orthorhombic BiGaSr in Pnma, neutral Ga on the Bi site, 24 atoms per supercell, pure elements as reference
functional: MS1
remark: doubtful: it includes the strain energy of another functional's geometry
ΔEf: 1.21 eV

orthorhombic ZnCd5S4Se2 in Pmm2, neutral S-site vacancy (site 2 of 3), 24 atoms per supercell, pure elements as reference
functional: r2SCAN+D3(BJ)
ΔEf: 3.21 eV